a-InGaZnO4 cooled at a rate of 270 × 10¹² K/s, Ga atom (bonded to 6 O at 1.93 to 2.16 Å), undefected host, quenched structure no. 1; r2SCAN with semicore states (remark: such values missed their lab check; a learned potential made the glass); gallium-71 quadrupolar coupling C_Q: 6.2 MHz